Calculated properties

Q: What does HSE06 ΔSCF on r²SCAN+rVV10 geometries give for an N atom (in H6NSi3; bonded to 3 Si) of reacted trisilylamine (split into H6NSi3 (on N and Si) and 3 × H (on Si)) on clean β-Si3N4(0001) slab (coverage = 0.67/nm2) (remark: not checked against measurements; the surface is metastable, as it has a lower form; other products may be lower)?
A: The N 1s core-level shift with respect to N bound to 3 Si atoms in gaseous SiH3(NSi2H6) is 0.29 eV.

Q: What does harmonic transition-state theory on optB88-vdW//rev-vdW-DF2 give for the surface reaction CpAl(CH3CH(CH2)CH3)2(ads) → Al(CH3CH(CH2)CH3)2(ads) + Cp(ads) on Al/Rh-terminated RhAl(110) (remark: the same calculation in rev-vdW-DF2 missed its lab check on barriers; an adsorbate's ring lies on the surface, and has nearly left its metal; no saddle was found on the path)?
A: The log10(kf/s⁻¹) at 200 °C is 12.9, the log10(kf/s⁻¹) at 300 °C is 13.0 and the log10(kf/s⁻¹) at 400 °C is 13.0.

Q: What does PBEsol on HSE06 geometries give for a F substitutional on O complexed with a Ca substitutional on Y in cubic Y2O3 (charge +1, spin 1/2, on the Y site with 6 O at a mean 2.28 Å, about C1 symmetry, nucleus: Y with 6 O at 2.22 to 2.31 Å, 2.31 Å from the atom with the most spin) (remark: the isotropic part lacks core polarization)?
A: The ⁸⁹Y isotropic hyperfine coupling constant is 5.69 MHz and the axial component b of the ⁸⁹Y hyperfine tensor (where A∥ = a + 2b) is 0.24 MHz.

Task: estimate the RPBE//rev-vdW-DF2 result for NH3* + Cl* → NH2* + HCl* on Al-terminated D0₂₃-ZrAl3(110) (remark: not checked against measurements).
Answer: ΔE of reaction with adsorbates at infinite separation 0.94 eV

Task: estimate the transition-state theory on RPBE//r²SCAN+rVV10 result for the etch step (*O)2SiF2 + HCl(g) + NH3(g) → (*O)SiClF2 + *OH + NH3(g) (HCl breaking the Si-O back bond, with NH3 as the proton's relay; once the site has reacted with 1 HF) on hydroxylated (101) face of α-cristobalite (SiO2) bearing 4.9 Q³ silanols per nm² (1.63 nm² slab model) (remark: r2SCAN+rVV10 missed its lab check on barriers; a higher saddle may lie on the way; a proton is already shared or passed in the adsorbed state; the products lie above the transition state; the saddle covers only a later part of the step).
Answer: log10 of the rate constant in s⁻¹ for reaction from the adsorbed state at 25 °C -9.9, log10 of the rate constant in s⁻¹ for reaction from the adsorbed state at 250 °C -0.2 and log10 of the rate constant in s⁻¹ for reaction from the adsorbed state at 600 °C 4.9

Task: estimate the rev-vdW-DF2//r²SCAN+rVV10 result for the reaction H2O(g) → O(surface) + H2(g) on Ag(111) + 13.9 O/nm² (adsorbed on the bare surface) (A = 0.86 nm² per surface cell) (remark: r2SCAN+rVV10 missed its lab check; a rebuilt layer, which a real surface needn't reach).
Answer: cumulative average reaction energy up to this coverage, starting from zero 2.01 eV

Task: estimate the DFT (r2SCAN) result for F-substituted cubic SrTiO3 (Pm-3m) ([F] = 1.0×10²¹ cm⁻³, 2.08% of O sites) (periodic neutral impurities, r2SCAN lattice of the undoped host, spin-orbit coupling neglected) (remark: not checked against measurements; forms that distort the whole host were lower).
Answer: band velocity renormalization v/v_undoped at the Fermi surface (corrected for Brillouin-zone folding) 0.97, spectral weight of the unfolded band at the Fermi surface 98 %, projection of the band onto F atoms at the Fermi surface 0.0 % and fraction of the band on the replaced host atom prior to doping, at the Fermi surface 0.0 %

Q: What does ωB97M-V/SMD//B3LYP-D4 with no outer waters give for the aqueous equilibrium [Fe(C2H3O2)(H2O)5]⁺ + C2H3O2⁻ ⇌ [Fe(C2H3O2)2(H2O)4] + H2O (ligand, in any protonation state: acetate) (remark: this method missed its lab check; the method's mean absolute error on like measurements is 9.3 log units)?
A: The log K for binding at 25 °C is 5.3 and the standard free energy of reaction (ΔG°_r, 25 °C) is -30.3 kJ/mol.

Q: What does optB88-vdW on rev-vdW-DF2 geometries give for an ordered monolayer of the carboxylic acid C7H5F9O2 (R-COOH → RCOO* + ½ H2, R = 1H,1H,2H,2H-perfluorohexyl) on Cu(100) (clean surface) (2.25 molecules/nm², 1 per cell) (remark: not checked against measurements; noisy by about 0.05 eV)?
A: The work function of the bare surface is 4.83 eV.

Task: estimate the hybrid DFT (HSE06) result for Mg on Al's site next to interstitial H in wurtzite AlN in P63mc (charge +1, spin 1/2, about Cs symmetry, nucleus: Mg with 4 N at 1.98 to 2.23 Å, part of the defect, 2.23 Å from the atom with the most spin) (remark: the sign means little, as η is near 1).
Answer: magnesium-25 quadrupole coupling constant eQV_zz/h -17.2 MHz and electric field gradient asymmetry parameter 0.96

Q: What does HSE06 on r²SCAN geometries give for a Ga atom (bonded to 4 O; 3.03 Å from the defect) at an O vacancy holding two H (charge 0; as two H on metals; the missing O was bonded to 2 In, 1 Ga and 1 Zn; nearest metals In at 2.0 Å, Ga at 2.3 Å, Zn at 2.6 Å, In at 2.6 Å and Zn at 3.5 Å) in low-density amorphous InGaZnO4 (4.75 g/cm³) (remark: such values missed their lab check; a learned potential made the glass; includes a lasting rearrangement of the glass)?
A: The ⁷¹Ga quadrupolar coupling constant C_Q is -20.2 MHz.

Task: estimate the optB88-vdW//rev-vdW-DF2 result for SiH2Cl adsorbed on Ni/Si-terminated NiSi(111) precovered with 2.6 PF3 per nm² (1.16 nm² cell) (remark: the same calculation in rev-vdW-DF2 missed its lab check on clean surfaces).
Answer: formation energy E_f with respect to gaseous SiH4, HCl and H2 -1.84 eV and E_ads − E_ads(clean surface), positive if weaker -0.02 eV

Task: estimate the hybrid DFT (HSE06) result for Mn on Ti's site in rutile TiO2 in P42/mnm (charge -2, spin 5/2, about D2h symmetry, nucleus: Ti with 6 O at 1.87 to 1.99 Å, 3.56 Å from the atom with the most spin, mean of 4 alike) (remark: hardly checked against measurements for such a metal).
Answer: isotropic hyperfine parameter a for ⁴⁷Ti 0.28 MHz and dipolar hyperfine constant T for ⁴⁷Ti (A∥ = a_iso + 2T) -0.14 MHz

Task: estimate the DFT (r2SCAN) result for an As-vacancy defect close to the HfO2-on-GaAs(001) interface (GaAs termination: Ga) (1.8 Å deep in GaAs, measured from interface 1 (upper cation-terminated (001) face of GaAs against HfO2), 4 Ga neighbours) (remark: one site in one model; the same calculation in HSE06 missed its lab check).
Answer: U_eff = E(q+1) + E(q−1) − 2E(q) at q = +2 -0.54 eV, U_eff = E(q+1) + E(q−1) − 2E(q) at q = +1 1.03 eV and U_eff = E(q+1) + E(q−1) − 2E(q) at q = 0 0.07 eV

Q: What does PW6B95-D3(BJ)//ωB97X-D3(BJ) give for BH2CH3 + SiH4 → BH3 + SiH3CH3 (gas-phase ligand exchange) (remark: not checked against measurements)?
A: The enthalpy of reaction at 298 K is 17.1 kJ/mol.

Q: What does PBEsol on rescaled r²SCAN geometries give for an unsupported Ø 1.07 nm nanowire with [0001] axial orientation, made of Ti in P63/mmc, no. 194 (24 atoms/cell, 300 K, I ∥ wire axis) (remark: not checked against measurements; functionals differ widely on its moments)?
A: The conductance in the ballistic limit (Fermi energy shifted by -0.2 eV) is 9.58 G₀, the conductance in the ballistic limit (Fermi energy shifted by -0.1 eV) is 8.53 G₀, the conductance in the ballistic limit (Fermi energy shifted by +0.1 eV) is 6.60 G₀ and the conductance in the ballistic limit (Fermi energy shifted by +0.2 eV) is 10.1 G₀.

Q: What does HISS give for a Se vacancy defect in 2H-WSe2 (net magnetization 0 μB (q = 0), 1 μB (q = -1)) (remark: such barriers missed their lab check, and real ones can be far lower)?
A: The nonradiative electron capture barrier in the Marcus approximation, charge state 0 before capture is 0.24 eV and the nonradiative hole capture barrier in the Marcus approximation, charge state -1 before capture is 1.78 eV.

Task: estimate the r²SCAN ΔSCF result for a Ti substitutional on Ga complexed with a N substitutional on O in β-Ga2O3 in C2/m, no. 12 (charge 0, on the O site with 3 Ga at 1.84 to 1.94 Å and the Ga site with 6 O at 1.94 to 2.07 Å, atom: Ga with 1 N at 1.85 Å and 3 O at 1.85 to 1.88 Å, 1.9 Å from the defect) (remark: such values missed their lab check, which had only other elements).
Answer: ΔEB(Ga 2p) relative to the same site in the perfect lattice -0.39 eV, Ga 2p core-level binding energy shift relative to the average over Ga sites in the perfect crystal -0.35 eV, initial-state contribution to the Ga 2p core-level shift relative to the same site in the perfect crystal -0.19 eV and ΔEB(Ga 2p) due to final-state effects (vs. the same site in the pristine host) -0.20 eV

Q: What does G0W0@ωB97X-D3(BJ)//ωB97X-D3(BJ) give for gaseous InH3(NHMe2) (name: (dimethylamine)trihydridoindium) (remark: not checked against measurements)?
A: The ionisation energy of occupied level 8, counted from the highest, degenerate levels grouped is 16.9 eV, the ionisation energy of occupied level 9, counted from the highest, degenerate levels grouped is 17.9 eV, the ionisation energy of occupied level 10, counted from the highest, degenerate levels grouped is 22.0 eV, the ionisation energy of occupied level 11, counted from the highest, degenerate levels grouped is 23.3 eV, the ionisation energy of occupied level 12, counted from the highest, degenerate levels grouped is 24.0 eV and the ionisation energy of occupied level 13, counted from the highest, degenerate levels grouped is 29.6 eV.

Task: estimate the RPBE//r²SCAN+rVV10 result for the etch step (*Ge)2(*SiF)GeF → (*Ge)2GeF2 + *Si (F moving from its neighbour; once the site has reacted with 1 F2) on bare Si0.5Ge0.5(100), with buckled dimers (p(2×2)) (1.22 nm² cell) (remark: not checked against measurements; one random arrangement of the alloy).
Answer: reaction energy 2.27 eV and reaction energy (to the product, at the best site found) 2.26 eV

Task: estimate the rev-vdW-DF2 result for Mo(C6H6)/Mo3Si(110) (Si-terminated, Si precoverage 17.7 nm⁻²) (lateral cell area: 1.35 nm²) (remark: the search may have missed a lower arrangement of the layer).
Answer: nearest surface Si distance from adsorbate Mo 2.50 Å, maximum Mo-C bond length within the adsorbate 2.35 Å and longest C-C bond length in the adsorbate 1.43 Å

Task: estimate the r²SCAN ΔSCF result for an O atom (of a hydroxyl; neighbours Ga at 1.93 Å (which has 4 O), In at 2.15 Å (5 O), In at 2.52 Å (6 O); H at 0.996 Å; 1.0 Å from the defect) at an O vacancy holding two H (charge +2; as one H on metal and a hydroxyl; the missing O was bonded to 3 In and 1 Ga; nearest metals In at 2.1 Å, In at 2.2 Å, Ga at 2.4 Å, In at 2.4 Å and Ga at 3.7 Å) in amorphous In-Ga-Zn oxide (In:Ga:Zn = 3:2:1) (remark: a learned potential made the glass; without the cell's charged background, about 0.2 eV higher per unit of positive charge).
Answer: oxygen 1s core-level binding energy minus its mean value in the film without defects 1.50 eV

Task: estimate the PBEsol with a finer k-mesh on r²SCAN+rVV10 geometries result for a shorted MIM capacitor with a monoclinic (P21/c) ZrO2(001) dielectric and Pt(110) electrodes (d = 8 cation planes, strain-clamped to the polar phase, the 2-fold a axis along the polar phase's long axis, fcc Pt coherently strained to it, sharp single-domain model) (remark: not checked against measurements; the electrode is strained by up to 5.3%; an electrode reconstructed; an electrode reconstructed in the reference capacitor).
Answer: E(capacitor) − E(same capacitor, polar film) -30 meV per formula unit

Task: estimate the harmonic transition-state theory on r²SCAN+rVV10//rev-vdW-DF2 result for the reaction Al(CH3CH(CH2)CH3)2(Cp)* → Al(CH3CH(CH2)CH3)2* + (Cp)* on Al-terminated NiAl(100) (remark: the same calculation in rev-vdW-DF2 missed its lab check on barriers; the barrier may be far too high, as the path may not begin at the reactant's lowest pose; the path may not begin at the reactant's pose).
Answer: 300 °C reverse rate constant per site at unit coverages, log10(k/s⁻¹) -5.6 and log10 of the reactive sticking probability at 300 °C 0.0